First-principles data

Boltzmann equation in r2SCAN gives SrSb [No. 189] (remark: without scattering by electrons) a ratio of the best direction's lattice thermal conductivity to the worst's at 300 K by the Boltzmann equation in r2SCAN of 1.12, a lattice thermal conductivity in its worst direction at 300 K by the Boltzmann equation in r2SCAN of 2.45 W/(m K) and a mean lattice thermal conductivity in r2SCAN at 300 K of 2.55 W/(m K).
Boltzmann equation in r2SCAN gives Hg2PbGeP4 [No. 82] (remark: without scattering by electrons; metallic, and in good metals electrons carry most of the heat; the lattice part leaves out scattering by electrons, so may be too high) a ratio of the best direction's lattice thermal conductivity to the worst's at 300 K by the Boltzmann equation in r2SCAN of 1.07, a lattice thermal conductivity in its worst direction at 300 K by the Boltzmann equation in r2SCAN of 1.67 W/(m K) and a mean lattice thermal conductivity in r2SCAN at 300 K of 1.75 W/(m K).
Boltzmann equation in r2SCAN predicts that Y2IrO6 [No. 14] (remark: without scattering by spins) has a ratio of the best direction's lattice thermal conductivity to the worst's at 300 K by the Boltzmann equation in r2SCAN of 2.08, a lattice thermal conductivity in its worst direction at 300 K by the Boltzmann equation in r2SCAN of 2.34 W/(m K) and a mean lattice thermal conductivity in r2SCAN at 300 K of 3.75 W/(m K).
Boltzmann equation in r2SCAN gives Hg2Ge2AsP3 [C2] (remark: without scattering by electrons) a ratio of the best direction's lattice thermal conductivity to the worst's at 300 K by the Boltzmann equation in r2SCAN of 1.11, a lattice thermal conductivity in its worst direction at 300 K by the Boltzmann equation in r2SCAN of 1.88 W/(m K) and a mean lattice thermal conductivity at 300 K by the Boltzmann equation in r2SCAN of 2.00 W/(m K).
Boltzmann equation in r2SCAN+rVV10 predicts that Mg2CdZn2Se5 [No. 44] has a ratio of the best direction's lattice thermal conductivity to the worst's at 300 K by the Boltzmann equation in r2SCAN of 1.63, a lattice thermal conductivity in its worst direction at 300 K by the Boltzmann equation in r2SCAN of 4.89 W/(m K), a mean width of the phonons, as a share of their frequency, in r2SCAN with dispersion forces at 300 K of 1.1 % and a mean lattice thermal conductivity at 300 K by the Boltzmann equation in r2SCAN of 6.47 W/(m K).
Boltzmann equation in r2SCAN+rVV10 gives AgAl2AsSe2 [No. 119] a ratio of the best direction's lattice thermal conductivity to the worst's at 300 K by the Boltzmann equation in r2SCAN of 3.42, a lattice thermal conductivity in its worst direction at 300 K by the Boltzmann equation in r2SCAN of 0.76 W/(m K), a mean width of the phonons, as a share of their frequency, in r2SCAN with dispersion forces at 300 K of 3.7 % and a mean lattice thermal conductivity at 300 K by the Boltzmann equation in r2SCAN of 1.99 W/(m K).
Boltzmann equation in r2SCAN+rVV10 gives BeZnGe2As4 [No. 121] (remark: without scattering by electrons) a ratio of the best direction's lattice thermal conductivity to the worst's at 300 K by the Boltzmann equation in r2SCAN of 1.31, a lattice thermal conductivity in its worst direction at 300 K by the Boltzmann equation in r2SCAN of 24.99 W/(m K) and a mean lattice thermal conductivity in r2SCAN with dispersion forces at 300 K of 30.2 W/(m K).
Boltzmann equation in r2SCAN predicts that MnSbSe2Cl [C2/m] (remark: without scattering by spins) has a ratio of the best direction's lattice thermal conductivity to the worst's at 300 K by the Boltzmann equation in r2SCAN of 3.42, a lattice thermal conductivity in its worst direction at 300 K by the Boltzmann equation in r2SCAN of 0.64 W/(m K) and a mean lattice thermal conductivity in r2SCAN at 300 K of 1.27 W/(m K).
Boltzmann equation in r2SCAN gives Ni3In7 [Im-3m] (remark: without scattering by electrons; metallic, and in good metals electrons carry most of the heat; the lattice part leaves out scattering by electrons, so may be too high) a ratio of the best direction's lattice thermal conductivity to the worst's at 300 K by the Boltzmann equation in r2SCAN of 1.00, a lattice thermal conductivity in its worst direction at 300 K by the Boltzmann equation in r2SCAN of 1.75 W/(m K) and a mean lattice thermal conductivity in r2SCAN at 300 K of 1.8 W/(m K).
Boltzmann equation in r2SCAN predicts that CuHgSe2 [No. 122] (remark: without scattering by electrons; metallic, and in good metals electrons carry most of the heat; the lattice part leaves out scattering by electrons, so may be too high) has a ratio of the best direction's lattice thermal conductivity to the worst's at 300 K by the Boltzmann equation in r2SCAN of 1.08, a lattice thermal conductivity in its worst direction at 300 K by the Boltzmann equation in r2SCAN of 1.49 W/(m K), a mean lattice thermal conductivity at 300 K by the Boltzmann equation in r2SCAN of 1.52 W/(m K) and a mean lattice thermal conductivity in r2SCAN at 300 K in grains of 20 nm of 0.539 W/(m K).
Boltzmann equation in r2SCAN+rVV10 gives ErAsSe [Pnma] (remark: without scattering by electrons; metallic, and in good metals electrons carry most of the heat; the lattice part leaves out scattering by electrons, so may be too high) a ratio of the best direction's lattice thermal conductivity to the worst's at 300 K by the Boltzmann equation in r2SCAN of 3.09, a lattice thermal conductivity in its worst direction at 300 K by the Boltzmann equation in r2SCAN of 2.81 W/(m K) and a mean lattice thermal conductivity in r2SCAN with dispersion forces at 300 K of 6.4 W/(m K).
Boltzmann equation in r2SCAN predicts that Gd7Ni2Te2 [Imm2] (remark: without scattering by electrons or spins; metallic, and in good metals electrons carry most of the heat; the lattice part leaves out scattering by electrons, so may be too high) has a ratio of the best direction's lattice thermal conductivity to the worst's at 300 K by the Boltzmann equation in r2SCAN of 1.47, a lattice thermal conductivity in its worst direction at 300 K by the Boltzmann equation in r2SCAN of 1.30 W/(m K) and a mean lattice thermal conductivity in r2SCAN at 300 K of 1.5 W/(m K).
Boltzmann equation in r2SCAN gives PdCrTiO6 [No. 102] (remark: without scattering by spins) a ratio of the best direction's lattice thermal conductivity to the worst's at 300 K by the Boltzmann equation in r2SCAN of 1.25, a lattice thermal conductivity in its worst direction at 300 K by the Boltzmann equation in r2SCAN of 4.83 W/(m K) and a mean lattice thermal conductivity in r2SCAN at 300 K of 5.64 W/(m K).
Boltzmann equation in r2SCAN gives Ga2TeSe2 [No. 109] a ratio of the best direction's lattice thermal conductivity to the worst's at 300 K by the Boltzmann equation in r2SCAN of 1.05, a lattice thermal conductivity in its worst direction at 300 K by the Boltzmann equation in r2SCAN of 2.90 W/(m K), a mean width of the phonons, as a share of their frequency, in r2SCAN at 300 K of 1.2 % and a mean lattice thermal conductivity at 300 K by the Boltzmann equation in r2SCAN of 2.99 W/(m K).
Boltzmann equation in r2SCAN+rVV10 predicts that Ag3Hg2In3Te8 [P-4] has a ratio of the best direction's lattice thermal conductivity to the worst's at 300 K by the Boltzmann equation in r2SCAN of 1.24, a lattice thermal conductivity in its worst direction at 300 K by the Boltzmann equation in r2SCAN of 0.60 W/(m K), a mean width of the phonons, as a share of their frequency, at 300 K by the Boltzmann equation in r2SCAN of 5.53 % and a mean lattice thermal conductivity at 300 K by the Boltzmann equation in r2SCAN of 0.69 W/(m K).
Boltzmann equation in r2SCAN predicts that Ba3Ta2O7 [No. 139] (remark: without scattering by electrons; metallic, and in good metals electrons carry most of the heat; the lattice part leaves out scattering by electrons, so may be too high) has a ratio of the best direction's lattice thermal conductivity to the worst's at 300 K by the Boltzmann equation in r2SCAN of 2.45, a lattice thermal conductivity in its worst direction at 300 K by the Boltzmann equation in r2SCAN of 3.79 W/(m K) and a mean lattice thermal conductivity in r2SCAN at 300 K of 7.46 W/(m K).